[GW (G₀W₀@PBE)] gallium indium yttrium nitride GaInY2N4 (P2/m): computed band gap = 2.4 eV
[r²SCAN+D3(BJ)] ZnSc2O4 spinel: volume = 12 Å³/atom
[DFT-PBEsol] hexagonal iron germanide (P6/mmm), magnetic ordering: ferromagnetic: formation energy = -0.2 eV/atom
[MACE-MPA-0 (machine-learned potential)] ordered Ge1.5Si1.5N4 (C2): bulk modulus = 210 GPa
[MACE-MPA-0 (machine-learned potential)] Nb8N5 (P4/mmm): volume = 13 Å³/atom
[DFT-PBEsol] barium aluminum tantalate (Fm-3m): volume = 13 Å³/atom
[rev-vdW-DF2] NbHfSe2Te2 (P2/m): formation energy = -0.8 eV/atom
[DFT-PBEsol] tin dioxide (C2): mean distance from the Sn site to its 4 nearest neighbours = 1.947 Å